First-principles data

amorphous HfO2 surface bearing 6.7 OH groups per nm², tetrakis(dimethylamido)hafnium adsorbed on a full inhibitor layer of butyltrihydroxysilane (bound by Si(nBu)(OH)3 + OH* → SiC4H11O3* + H2O; 4.2 per nm²), less one molecule per cell,, at a gas pressure of 10 Pa, in a 1.19 nm² simulation cell
functional: transition-state theory on optB88-vdW//r2SCAN+rVV10
remark: not checked against measurements; one patch of a glass that a learned potential made; the reference layer relaxed to a lower form; with estimated vibrations
base-10 logarithm of the equilibrium fractional coverage of the intact adsorbate at 250 °C, without reactions: -4.2

clean TiN(100), reaction MoO2(acac)2 → C10H13MoO6* + H* (by C-H scission, on the surface's metal atoms; MoO2(acac)2 = bis(acetylacetonato)dioxomolybdenum), at a gas pressure of 10 Pa, in a 1.78 nm² simulation cell
functional: transition-state theory on rev-vdW-DF2//r2SCAN+rVV10
remark: this method missed its lab check on sticking probabilities; crowded by its periodic images; with estimated vibrations
log10 kr (reverse reaction, kr in s⁻¹) at 250 °C: 4.8
base-10 logarithm of the reactive sticking coefficient, 250 °C: 0.0

bare (0001) face of ruthenium, reaction Ru(tmm)(CO)3 → Ru(tmm)(CO)2* + CO* (Ru(tmm)(CO)3 = tricarbonyl(trimethylenemethane)ruthenium) at a full inhibitor layer of 1-hexene (bound by BuCHCH2 → C6H11* + ½ H2; 4.4 per nm²), less one molecule per cell,, supercell area of 1.57 nm²
functional: r2SCAN+rVV10
remark: other bonds change too; the inhibitors move aside, over an unknown barrier
shorter of the two reacting Ru-C distances at the TS: 2.06 Å
longer of the two reacting Ru-C distances at the TS: 3.02 Å
reacting Ru–Ru distance in the transition state: 2.94 Å

amorphous SiO2 bearing 4.1 fluorine atoms per square nanometer, reaction F* + MoOCl4 → MoOFCl4* (bound by one of its O in the place of that F), at a gas pressure of 10 Pa, in a 1.45 nm² simulation cell
functional: transition-state theory on rev-vdW-DF2//r2SCAN+rVV10
remark: this method missed its lab check on sticking probabilities; one patch of a glass that a learned potential made; the slab has a lower form; with estimated vibrations
log10 of the rate constant from the adsorbed state in s⁻¹ at 250 °C: -0.9

bare (110) face of molybdenum, reaction C11H19O2* + H2 → Hthd + H* at a full inhibitor layer of 2,2,6,6-tetramethyl-3,5-heptanedione (enol) (bound by Hthd → C11H19O2* + ½ H2; 1.3 per nm²), at a gas pressure of 10 Pa, in a 1.54 nm² simulation cell
functional: transition-state theory on r2SCAN+rVV10
remark: this method missed its lab check on layers' densities and losses; a higher saddle may lie on the way
log10 kr (reverse reaction, kr in s⁻¹) at 250 °C: 9.7
base-10 logarithm of the reactive sticking coefficient, 250 °C: -25.9

Si(100)-(2×1), with one Cl on each dimer atom, (1-ethyl-1,4-cyclohexadiene)(ethylbenzene)ruthenium adsorbed, 1.18 nm² cell, gas at 10 Pa
functional: transition-state theory on optB88-vdW//r2SCAN+rVV10
remark: not checked against measurements; an electron probably moves on adsorption; crowded by its periodic images
base-10 logarithm of the equilibrium fractional coverage of the intact adsorbate at 250 °C, without reactions: -5.7

bare (111) face of copper, HfCl4 adsorbed on a full inhibitor layer of imidazole (bound by imidazole → C3H3N2* + ½ H2; 6.1 per nm²), at a gas pressure of 10 Pa, in a 1.48 nm² simulation cell
functional: transition-state theory on r2SCAN+rVV10
remark: not checked against measurements; with estimated vibrations
base-10 logarithm of the equilibrium fractional coverage of the intact adsorbate at 250 °C, without reactions: -9.0

bare (110) face of tungsten, reaction MoO2Br2 → MoO2Br* + Br* at a full inhibitor layer of (dimethylamino)trimethylsilane (bound by SiMe3(NMe2) → SiC5H14N* + ½ H2; 2.0 per nm²), less one molecule per cell,, at a gas pressure of 10 Pa, in a 1.48 nm² simulation cell
functional: transition-state theory on rev-vdW-DF2//r2SCAN+rVV10
remark: not checked against measurements; with estimated vibrations
log10 of the net rate per site in s⁻¹ at 250 °C, ignoring competing reactions: 4.0
log10 of the net rate per site in s⁻¹ at 400 °C, ignoring competing reactions: 3.5
log10 of the net rate per site in s⁻¹ at 550 °C, ignoring competing reactions: 3.1

amorphous Al2O3 bearing 7.2 fluorine atoms per square nanometer, tetrakis(dimethylamido)hafnium adsorbed on a full inhibitor layer of aniline (bound by aniline → aniline*; 0.9 per nm²), supercell area of 1.11 nm²
functional: rev-vdW-DF2//r2SCAN+rVV10
remark: not checked against measurements; one patch of a glass that a learned potential made; the slab has a lower form
molecular adsorption energy (negative if bound): -1.23 eV

amorphous MoO3 with 4.1 OH per nm² (a model of molybdenum's native oxide), reaction [C5H4N]H* + MoO2Cl2 → [C5H4N]MoO2Cl* + HCl at a full inhibitor layer of pyridine (bound by pyridine → C5H4N* + H*; 2.0 per nm²), 1.46 nm² cell
functional: optB88-vdW//r2SCAN+rVV10
remark: not checked against measurements; from a constrained structure, not a true saddle; one patch of a glass that a learned potential made
ΔETS (vs. separated reactants): -0.48 eV

non-crystalline RuO2 skin on Ru(0001) carrying 3.8 OH groups per nm² (native oxide of ruthenium, modelled), reaction C4H9S* + H2 → BuSH + H* at a full inhibitor layer of butanethiol (bound by BuSH + OH* → C4H9S* + H2O; 3.8 per nm²), supercell area of 1.57 nm²
functional: r2SCAN+rVV10
remark: this method missed its lab check on layers' densities and losses; one patch of a glass that a learned potential made
overall energy change from isolated reactants to isolated products (with annealing of the surface): 1.27 eV

bare CoSi2(111) with the surface stacking sequence Si/Co/Si, reaction [C6H6N]* + Ru(tmm)(CO)3 → [C6H6N]Ru(tmm)(CO)2* + CO (Ru(tmm)(CO)3 = tricarbonyl(trimethylenemethane)ruthenium) at a full inhibitor layer of aniline (bound by aniline → C6H6N* + H*; 3.6 per nm²), at a gas pressure of 10 Pa, in a 1.10 nm² simulation cell
functional: transition-state theory on optB88-vdW//r2SCAN+rVV10
remark: not checked against measurements; from a constrained structure, not a true saddle; with estimated vibrations
log10 of the rate constant from the adsorbed state in s⁻¹ at 250 °C: -39.4

wurtzite CoO(0001) with 5.7 bridging OH per nm² (a model of native cobalt oxide), reaction Ru(PhEt)(Et-chd) → C16H21Ru* + H* (by C-H scission, and then H2O leaves to the gas, taking the surface's OH with it; Ru(PhEt)(Et-chd) = (1-ethyl-1,4-cyclohexadiene)(ethylbenzene)ruthenium), supercell area of 1.40 nm²
functional: rev-vdW-DF2//r2SCAN+rVV10
remark: r2SCAN+rVV10 missed its lab check on barriers; a lower path may exist; this method nearly closes the oxide's gap
ΔETS (vs. separated reactants): 0.42 eV

clean C54-TiSi2(001) surface, reaction Hf(NMe2)4 → C8H23HfN4* + H* (by C-H scission; Hf(NMe2)4 = tetrakis(dimethylamido)hafnium) at a full inhibitor layer of butylphosphonic acid (bound by BuPO3H2 → PC4H10O3* + H*; 3.8 per nm²), at a gas pressure of 10 Pa, in a 1.57 nm² simulation cell
functional: transition-state theory on rev-vdW-DF2//r2SCAN+rVV10
remark: not checked against measurements; an unconfirmed saddle; the slab has a lower form; with estimated vibrations
log10 of the rate constant from the adsorbed state in s⁻¹ at 250 °C: -7.4

Si0.5Ge0.5(100), with OH on each dimer's Si and H on its Ge, on alternate sides of the row, tetrakis(dimethylamido)hafnium adsorbed on a full inhibitor layer of (dimethylamino)trimethylsilane (bound by SiMe3(NMe2) + H* → SiC3H9* + C2H7N; 3.3 per nm²), less one molecule per cell,, 1.22 nm² cell
functional: transition-state theory on HSE06-D3(BJ)//r2SCAN+rVV10
remark: not checked against measurements; one random arrangement of the alloy; with estimated vibrations
Arrhenius Ea for molecular desorption at 250 °C: 0.74 eV
log10 of the first-order rate constant for molecular desorption in s⁻¹ at 150 °C: 10.3
log10 of the first-order rate constant for molecular desorption in s⁻¹ at 250 °C: 12.0
log10 of the first-order rate constant for molecular desorption in s⁻¹ at 350 °C: 13.1